Relaxed structures from a DFT study of Ga on As's site near the interface of Al2O3 on In0.5Ga0.5As(110)

They can include metastable forms and reference structures, such as a clean host or a free molecule. Learned potentials proposed many of the starting structures, and made any amorphous part.

A periodic cell (Al120As107Ga61H8In48O180, charge +1, net moment 1 μB), relaxed in HSE06:
524
Lattice="11.849 12.4576 0 -11.849 12.4576 0 0.4713 -0.3127 30.4117" pbc="T T T"
As 1.633 4.107 0.161
As -4.502 8.241 0.176
As 1.602 8.199 0.204
As 7.355 8.252 0.183
As 1.609 16.558 0.17
As 1.613 20.668 0.214
As -10.221 12.417 0.324
As 1.576 12.387 0.343
As -4.029 16.597 0.445
As 7.815 16.562 0.402
Ga 3.077 6.165 0.497
Ga 3.068 18.614 0.504
Ga -2.961 6.431 0.646
Ga 9.085 14.338 0.617
Ga -2.917 10.013 0.717
Ga 8.936 10.032 0.706
Ga -2.777 14.358 0.654
Ga -2.948 18.912 0.671
As -4.104 12.268 0.833
As 7.741 12.27 0.818
Ga -9.134 10.275 0.861
Ga 2.695 10.264 0.861
Ga -9.107 14.532 0.893
Ga 2.691 14.507 0.893
H -3.285 12.277 2.11
H 8.544 12.286 2.106
In 0.206 4.103 2.363
In 0.247 8.185 2.446
In 0.197 16.56 2.381
In -5.802 8.178 2.465
In 6.052 8.184 2.466
In -11.696 12.334 2.495
In 0.136 12.32 2.529
In -5.739 16.599 2.501
In 6.099 16.579 2.47
In 0.262 20.655 2.459
As -1.374 2.004 2.626
As 4.43 6.139 2.585
As -1.434 6.165 2.559
As -7.449 10.226 2.64
As 4.392 10.222 2.63
As -7.39 14.547 2.634
As 4.431 14.538 2.619
As -1.42 18.638 2.58
As 4.428 18.586 2.587
As -1.412 22.677 2.634
As -1.427 10.204 2.654
In -6.014 12.365 2.696
In 5.82 12.366 2.67
As -1.378 14.459 2.655
As 1.674 4.077 4.581
Ga -2.846 6.139 4.631
As -4.252 8.193 4.597
As 1.713 8.173 4.625
As 7.608 8.201 4.595
Ga 8.971 10.272 4.639
As -10.139 12.359 4.623
As 1.702 12.351 4.647
As 7.574 12.358 4.645
Ga 8.976 14.433 4.641
As -4.206 16.523 4.63
As 1.668 16.532 4.595
As 7.628 16.516 4.608
Ga -2.835 18.604 4.645
As 1.725 20.635 4.639
Ga 3.108 6.11 4.657
Ga -8.795 10.265 4.723
Ga -2.886 10.263 4.665
Ga 3.047 10.259 4.713
As -4.274 12.355 4.68
Ga -2.872 14.43 4.667
Ga -8.799 14.47 4.695
Ga 3.04 14.465 4.697
Ga 3.11 18.562 4.669
As -1.513 1.971 6.724
In 0.085 4.047 6.664
As -1.513 6.116 6.72
As 4.44 6.107 6.732
In -5.827 8.18 6.7
In 0.079 8.19 6.666
In 6.029 8.183 6.694
As -1.51 10.274 6.718
In 0.092 12.347 6.71
In 6.007 12.361 6.737
As -1.51 14.414 6.745
In -5.806 16.499 6.717
In 0.081 16.496 6.681
In 6.033 16.498 6.705
As -1.499 18.58 6.731
In 0.092 20.65 6.681
As -1.494 22.739 6.686
In 0.096 24.821 6.681
As -7.412 10.266 6.768
As 4.438 10.266 6.754
In -5.832 12.355 6.786
As -7.424 14.437 6.76
As 4.412 14.437 6.762
As 4.43 18.562 6.752
Ga 8.976 10.264 8.733
As 1.651 4.038 8.778
Ga -2.878 6.105 8.801
Ga 3.034 6.106 8.764
As -4.239 8.181 8.79
As 1.662 8.182 8.756
As 7.626 8.182 8.782
Ga -8.811 10.249 8.813
Ga -2.877 10.264 8.784
Ga 3.035 10.253 8.796
As -10.17 12.34 8.769
As 1.666 12.334 8.806
As 7.621 12.348 8.787
Ga -8.819 14.431 8.815
Ga -2.865 14.401 8.836
Ga 3.011 14.426 8.82
Ga 8.975 14.429 8.813
As -4.218 16.483 8.809
As 1.638 16.492 8.799
As 7.589 16.494 8.821
Ga -2.856 18.559 8.812
Ga 3.023 18.561 8.79
As 1.657 20.639 8.786
As -4.249 12.337 8.862
As 4.441 6.091 10.797
In 0.07 8.181 10.834
In 6.01 8.171 10.842
As 4.434 10.253 10.845
In 11.938 12.341 10.841
In 5.974 12.365 10.806
As -1.509 22.709 10.797
As -1.518 1.953 10.912
In 0.084 4.026 10.885
As -1.524 6.096 10.889
In -5.845 8.16 10.861
As -7.433 10.231 10.872
As -1.536 10.258 10.855
In -5.876 12.337 10.926
In 0.086 12.324 10.897
As -7.434 14.428 10.881
As -1.534 14.389 10.943
As 4.375 14.422 10.902
In -5.819 16.471 10.876
In 0.072 16.456 10.911
In 5.963 16.496 10.894
As -1.524 18.539 10.916
As 4.365 18.581 10.866
In 0.087 20.619 10.883
Ga 8.819 10.243 12.709
Ga 3.1 6.101 12.845
As -10.025 12.327 12.826
As 1.737 4.043 12.934
Ga -2.941 6.074 12.937
As 1.703 8.157 12.879
Ga 3.1 10.214 12.921
Ga -2.998 10.272 12.859
As 7.514 12.367 12.919
Ga 2.991 18.589 12.929
As 7.564 8.123 12.97
As -4.308 8.15 12.979
Ga -8.766 10.19 12.954
As 1.728 12.286 12.96
Ga -8.743 14.432 12.986
Ga -2.926 14.365 13.026
Ga 3.076 14.381 13.029
Ga 8.951 14.415 12.995
As -4.339 16.424 13.043
As 1.702 16.47 12.98
As 7.537 16.468 13
Ga -2.95 18.476 12.961
As -4.362 12.337 13.053
As 1.539 20.684 13.057
In 11.924 12.361 14.676
In -0.045 8.196 14.821
As -1.61 10.24 14.84
Ga 9.912 10.773 14.929
In 0.004 12.274 14.918
As -1.317 2.064 14.964
In 0.203 4.144 15.034
As -1.54 6.074 14.968
As 4.367 6.06 14.966
As 4.443 10.166 15.028
As -1.419 14.422 15.025
As -1.559 18.543 15.002
As 4.334 18.515 15.003
In -0.394 20.899 14.985
In -5.885 8.104 15.097
In 6.014 8.087 15.101
As -7.408 10.239 15.059
In 6.003 16.437 15.147
In 0.127 16.512 15.061
In 6.092 12.23 15.153
As -7.501 14.319 15.19
As 4.456 14.351 15.167
In -5.914 16.406 15.189
In -5.703 12.322 15.364
As 8.338 12.029 16.62
Ga 2.602 6.371 16.662
Ga 2.507 18.775 16.659
Ga -9.136 9.908 16.78
Ga 2.735 9.96 16.795
Ga -2.934 10.191 16.915
As -10.338 12.163 16.974
As 1.656 12.228 16.962
Ga 2.811 14.406 17.038
As -3.97 16.142 17.023
As 7.949 16.105 17.014
Ga -2.853 5.907 17.061
As 1.075 8.191 17.089
Ga 8.948 9.745 17.053
Ga -9.127 14.48 17.074
Ga -2.874 18.319 17.084
As 1.018 20.656 17.107
As -4.284 7.977 17.201
As 1.472 4.218 17.334
As 7.474 7.826 17.337
Ga 9.829 14.183 17.318
As 1.446 16.607 17.329
As -4.06 12.346 17.428
Ga -2.254 14.126 17.358
H -8.392 9.52 18.219
H 3.489 9.554 18.229
O 3.601 6.705 18.253
O -1.514 9.994 18.273
H 7.182 16.184 18.321
O 3.479 19.133 18.271
O -1.426 22.454 18.326
H -4.694 16.248 18.351
O -0.96 2.833 18.5
O -1.116 15.304 18.49
Al -0.418 23.911 18.521
O -1.893 5.514 18.872
O 10.564 12.925 18.872
O -8.423 13.961 18.897
O 3.366 13.961 18.896
O -1.91 18.043 18.883
O -1.362 12.967 18.977
O -6.824 16.62 19.114
O 4.976 16.58 19.106
Al -0.555 16.909 19.121
Al -0.49 4.461 19.167
Al -0.867 11.357 19.18
Al -9.643 12.608 19.336
Al 2.101 12.61 19.317
Al 3.871 5.421 19.401
Al 3.898 8.039 19.394
Al 3.807 17.831 19.391
Al 3.855 20.458 19.394
Al -4.795 8.471 19.634
O -6.599 9.109 19.581
O 5.291 9.146 19.561
O 5.926 11.917 19.581
Al 7.108 8.632 19.732
Al -2.104 9.13 19.723
O -3.788 9.899 19.688
O 0.767 11.193 19.75
O 0.855 23.665 19.731
O 8.045 10.116 19.819
O -3.066 7.686 19.867
O -2.989 20.323 19.934
Al -1.97 21.757 19.866
Al -0.642 1.783 19.956
Al -0.687 14.304 19.963
Al -7.776 15.244 19.963
Al 4.025 15.199 19.975
O -5.549 11.632 20.085
O 2.833 4.193 20.191
Al 4.887 10.75 20.23
O -8.577 11.297 20.223
O 3.173 11.295 20.213
O 2.799 16.615 20.225
O 1.153 1.368 20.27
Al -2.857 6.055 20.259
O 2.283 8.381 20.283
O 1.096 13.843 20.269
Al -2.835 18.656 20.272
O 2.317 20.857 20.339
O 0.684 5.713 20.383
O 4.577 6.69 20.433
Al -6.922 10.646 20.394
O -5.873 14.845 20.41
O 5.964 14.826 20.433
Al 6.231 16.538 20.371
Al -5.559 16.58 20.372
O 0.711 18.2 20.425
O 4.568 19.099 20.394
O -4.507 5.432 20.512
Al 1.886 10.11 20.506
O -4.479 17.98 20.518
Al 1.929 22.586 20.549
O -0.564 8.565 20.654
O -1.774 10.778 20.742
Al 6.305 13.151 20.654
O -0.895 3.593 20.77
Al -3.745 11.241 20.755
Al -5.506 13.209 20.759
O -0.895 16.1 20.756
O -0.469 21.06 20.753
Al 0.796 7.424 20.853
Al 0.841 19.883 20.918
O 10.139 10.727 20.994
Al 8.451 11.207 21.082
O -3.779 13.037 21.102
O 8.034 12.954 21.108
O -5.116 7.99 21.409
Al 1.703 4.678 21.457
O 6.768 8.066 21.459
Al 1.673 17.118 21.49
Al -5.949 6.4 21.559
Al 5.938 6.462 21.567
O 10.646 13.606 21.629
O 3.554 14.63 21.649
O -8.244 14.681 21.637
O -1.181 13.674 21.666
Al 1.928 1.842 21.774
Al 1.863 14.286 21.785
O -2.017 5.951 21.865
Al -0.656 9.982 21.95
O -6.404 17.079 21.853
O 5.398 17.054 21.857
O -1.996 18.473 21.877
O 5.058 10.287 22.004
O 5.282 12.906 22.031
O 1.195 9.975 22.128
O -6.837 10.229 22.146
O -6.586 12.919 22.069
Al -0.553 22.437 22.087
Al -1.631 4.224 22.246
Al -2.825 13.921 22.233
Al 8.997 13.878 22.228
Al -1.63 16.733 22.238
O 1.286 22.497 22.197
O -4.072 10.53 22.393
O 1.207 3.261 22.474
O 1.156 15.701 22.512
Al -5.357 9.286 22.57
Al 6.503 9.39 22.607
O 7.813 10.6 22.604
O 8.763 15.607 22.613
O -3.086 15.656 22.606
O 2.65 5.496 22.687
O 0.587 7.1 22.672
O 2.631 17.945 22.715
O 0.608 19.575 22.733
O -10.354 13.005 22.917
O 1.417 13.001 22.947
Al -1.198 7.18 22.979
Al -0.38 12.913 23.043
Al 11.55 12.905 22.979
Al 4.851 14.45 22.957
Al -6.99 14.481 22.983
Al -1.176 19.669 23.031
O 5.198 6.664 23.145
O 5.178 19.108 23.14
O -1.409 8.909 23.161
Al 4.739 11.646 23.151
Al 4.355 5.092 23.301
O -0.799 11.271 23.275
Al -7.057 11.663 23.256
Al 4.327 17.529 23.312
O -1.341 21.389 23.288
O 11.145 11.308 23.401
O -0.664 4.432 23.692
Al 1.959 9.69 23.687
O -2.886 12.94 23.704
O -0.699 16.89 23.714
O 2.895 8.22 23.816
O 8.998 12.983 23.765
Al 2.005 22.178 23.778
Al 1.981 6.66 23.892
Al -3.864 11.431 23.943
O 6.439 14.42 23.889
O -5.363 14.47 23.877
Al 1.986 19.118 23.93
O 2.91 20.687 23.874
O -7.527 15.933 24.013
O 4.29 15.907 24.01
O 3.206 10.917 24.086
O 4.082 13.217 24.117
O -7.717 13.251 24.15
Al 7.588 15.733 24.115
Al -4.223 15.806 24.112
O -0.532 1.653 24.247
Al 0.58 3.087 24.238
O -5.684 8.755 24.194
O 6.111 8.787 24.198
O -8.614 10.97 24.167
Al 7.901 11.568 24.244
O -5.559 11.74 24.193
O 6.152 11.665 24.177
O -0.659 14.056 24.349
Al 0.47 15.496 24.282
Al 4.533 7.701 24.387
Al 4.548 20.14 24.407
Al -9.457 13.056 24.474
Al 2.343 13.074 24.47
O -1.7 6.739 24.602
Al -1.121 10.067 24.576
O 6.947 17.203 24.647
O -1.714 19.186 24.631
O -4.906 17.249 24.654
Al -1.107 22.57 24.681
O 2.123 2.289 24.914
O 3.611 6.065 24.885
O 0.703 9.716 24.891
O -2.964 10.313 24.942
O 2.066 14.742 24.944
O 3.621 18.514 24.905
O 8.904 10.351 25.041
O 0.737 22.203 24.975
Al 9.773 13.898 25.114
Al -0.587 5.37 25.24
Al -2.327 13.779 25.225
Al 5.823 13.055 25.288
Al -5.805 13.179 25.268
O -3.003 15.42 25.349
O 8.858 15.386 25.326
Al -0.599 17.828 25.266
O 0.925 6.431 25.37
O 0.926 18.884 25.402
Al 3.689 15.31 25.55
Al -8.105 15.297 25.551
O 0.285 3.871 25.819
O 0.245 16.327 25.849
Al -5.27 8.519 25.908
Al 6.545 8.527 25.907
Al 3.302 11.033 25.919
O 7.548 12.734 25.9
Al -8.495 11.096 26.012
O -9.755 12.335 26.048
O 2.063 12.291 26.013
O -4.095 12.973 25.95
O -4.304 7.017 26.058
Al -2.555 7.048 26.134
O -6.999 8.187 26.129
O 4.813 8.191 26.124
O -4.317 19.499 26.067
Al -2.567 19.506 26.159
O -6.879 11.51 26.314
O 4.884 11.513 26.319
O -6.804 14.301 26.33
O 4.934 14.269 26.337
Al -4.988 17.798 26.286
Al 6.868 17.776 26.27
O -1.064 10.327 26.352
O -1.047 22.781 26.471
Al 3.795 5.654 26.616
Al 3.801 18.107 26.639
O 3.017 4.023 26.712
O -1.63 5.661 26.73
O 2.992 16.492 26.723
O 2.515 9.728 26.792
Al 0.654 9.959 26.752
Al -2.843 10.12 26.769
Al 8.984 10.098 26.833
O 10.155 13.875 26.802
O -1.635 18.129 26.766
Al 0.696 22.427 26.816
O -4.683 9.838 26.913
O 7.115 9.831 26.942
O -1.746 13.904 26.874
O 2.564 22.224 26.855
O 5.38 5.468 27.063
Al 1.186 6.834 27.126
Al 8.991 15.504 27.12
O 5.391 17.901 27.06
Al 1.35 3.695 27.226
Al -2.847 15.546 27.153
Al 1.326 16.151 27.239
Al 1.207 19.296 27.151
O -2.385 8.384 27.264
O -2.395 20.829 27.302
O 2.898 6.984 27.424
O 2.925 19.459 27.434
Al 3.725 8.586 27.5
O -4.108 16.794 27.482
O 7.749 16.763 27.458
Al 3.775 21.058 27.515
O 0.307 8.29 27.571
Al 7.849 12.761 27.648
O 0.335 20.751 27.608
Al -6.051 10.762 27.686
Al 5.721 10.75 27.692
Al -3.889 12.832 27.714
O 0.969 2.01 27.804
Al -10.055 12.819 27.829
Al 1.754 12.8 27.785
O 0.946 14.455 27.8
O 0.749 5.281 27.928
O 0.504 11.478 27.939
O -2.748 11.489 27.961
O 9.052 11.497 27.974
O 0.762 17.749 27.95
O 0.539 23.96 27.967
Al -6.857 13.69 28.077
Al 4.919 13.683 28.092
Al -0.741 1.865 28.204
Al -0.756 14.337 28.244
O 8.026 14.416 28.157
O -1.447 3.505 28.268
Al -0.988 5.211 28.319
O 6.237 12.344 28.313
O -5.524 12.364 28.29
O -8.42 13.024 28.263
O 3.358 13.027 28.302
O -3.782 14.478 28.267
O -1.431 15.989 28.316
Al -0.972 17.689 28.351
O -7.06 9.602 28.473
O 4.708 9.598 28.475
Al -1.18 8.258 28.607
Al -1.163 20.723 28.623
Al 10.726 11.494 28.727
Al -1.11 11.493 28.785
Al 6.965 15.756 28.807
Al -4.878 15.798 28.851
O 5.438 15.043 28.998
O -6.395 15.051 29.014
O -1.343 6.601 29.323
O -1.322 19.077 29.359
O -1.268 9.817 29.478
O -1.148 13.182 29.497
O 10.695 13.182 29.458
O -1.272 22.294 29.468
H 4.621 5.867 29.757
H 4.605 18.307 29.758
